Computed values

DFT (r2SCAN) run on Sc8N5 (R-3m, No. 166) finished: atomic volume = 14 Å^3/atom